Calculated properties

Ag2Cu2TeO6 [C2/m]
functional: HSEsol
remark: not the ground state
largest local spin magnetic moment μ_spin: 0.744 μ_B

Pd₂SrP₄ [I4/mmm], (100) facet, 13.8 Å thick
functional: DFT-PBEsol
D(E) averaged from about 0.2 eV below to about 0.2 eV above E_F: 0.133 states/eV per atom